Computed values

r2SCAN gives CaMgCoH6 (space group F-43m) an average volume per atom of 8.2 Å3/atom.
r2SCAN predicts that Hf2TiN2 (space group C2/m) has an average volume per atom of 13.0 Å3/atom.
r2SCAN gives Fe3Ni (space group P4/mmm) an average volume per atom of 11.6 Å3/atom.
r2SCAN predicts that AgCd2InSb4 (space group Pc) has an average volume per atom of 29.0 Å3/atom.
r²SCANh predicts that KCuS2 (space group Cmcm) has an average volume per atom of 29.2 Å3/atom.
r²SCAN+U gives UWO6 (space group P2_1) an average volume per atom of 15.8 Å3/atom.
r²SCAN+U gives Sr2PbO4-type manganese orthogermanate an average volume per atom of 10.3 Å3/atom.
r²SCAN+rVV10 predicts that HfGaSb (space group Fdd2) has an average volume per atom of 19.8 Å3/atom.
r2SCAN predicts that Ba10Au5Al (space group Fmm2) has an average volume per atom of 38.9 Å3/atom.
r²SCAN+rVV10 gives KAlSn5 (space group P1) an average volume per atom of 32.4 Å3/atom.
r2SCAN predicts that Sc2O (space group I41/amd) has an average volume per atom of 15.6 Å3/atom.
r2SCAN gives L12 LiAl3 an average volume per atom of 16.0 Å3/atom.
HSE06 predicts that CdTi3O7 (space group Cc) has an average volume per atom of 11.0 Å3/atom.
r²SCAN+rVV10 gives Sr9O7 (space group R-3m) an average volume per atom of 20.5 Å3/atom.
r2SCAN predicts that Rb2O2 (rubidium peroxide) (space group Immm) has an average volume per atom of 22.1 Å3/atom.
r2SCAN predicts that Be16BC7 (space group R3m) has an average volume per atom of 6.9 Å3/atom.
r²SCAN+rVV10 predicts that Be5Al13C4N11 (space group P3m1) has an average volume per atom of 9.7 Å3/atom.
r2SCAN predicts that La3CI6 (space group P-1) has an average volume per atom of 47.4 Å3/atom.
vdW-DF-cx predicts that In2MoS2 (space group R-3m) has an average volume per atom of 20.8 Å3/atom.
r2SCAN gives Sr4CdSi7 (space group P-6m2) an average volume per atom of 23.8 Å3/atom.
r²SCANh gives YMg4Al7C8 (space group P1) an average volume per atom of 12.0 Å3/atom.
r2SCAN gives Be2B2O5 (space group Cm) an average volume per atom of 7.3 Å3/atom.
PBEsol predicts that Y2ScCS2 (space group P6_3/mmc) has an average volume per atom of 18.0 Å3/atom.
r²SCAN+rVV10 predicts that InGaSe3 (space group Cmc21) has an average volume per atom of 26.6 Å3/atom.
r2SCAN predicts that Sc2PdB3C3Bi (space group R3) has an average volume per atom of 14.0 Å3/atom.
r2SCAN gives PaZr5N6 (space group C2/m) an average volume per atom of 12.6 Å3/atom.
r²SCAN+rVV10 gives WMoTeSe3 (space group Pmn21) an average volume per atom of 21.9 Å3/atom.
r²SCAN+rVV10 gives TiSiSe (space group P4/nmm) an average volume per atom of 16.2 Å3/atom.
r²SCAN+rVV10 predicts that AgZnAuSiTe4 (space group I-4) has an average volume per atom of 29.0 Å3/atom.
r2SCAN predicts that KBaMgGaS4 (space group I-4) has an average volume per atom of 25.6 Å3/atom.
r²SCAN+U predicts that CuFe2PtO4 (space group R-3m) has an average volume per atom of 11.5 Å3/atom.
HSE06 gives SnGe4Si3 (space group I-42m) an average volume per atom of 22.9 Å3/atom.